Computed values

We ran rSCAN on KNaBeGeI6 (space group R3, No. 146) (remark: doubtful: it includes the strain energy of another functional's geometry) and found that its formation energy per atom is -1.03 eV per atom. When BClBrI (space group P2_1/m, No. 11) (-0.5% isotropic strain within the (010) plane) is calculated with HSE06+D3, the computed VBM–CBM gap is 4.52 eV.